Calculated properties

* Na2CuAs (space group Cmcm): r2SCAN+rVV10 density 3.78 g/cm^3, energy relative to competing phases -29 meV atom⁻¹, cohesion energy 2.82 eV atom⁻¹
* Ca8CoMn8Si7O32 (space group Cm): r2SCAN+U density 3.55 g/cm^3, energy relative to competing phases 27 meV atom⁻¹